Computed values

## LT-PtTiGe, biaxially strained by +0.5% in the (111) plane
r2SCAN results
E_strain: 0.847 meV atom⁻¹
direction-averaged in-plane stress σ_ip (positive for tension): 1.541 GPa

## CoZrSb in F-43m, fixed ZrCoBi cell
PBE results
average distance from each atom to its closest neighbor: 2.695 Å
mean bond length between the Sb site and its 4 nearest neighbours: 2.695 Å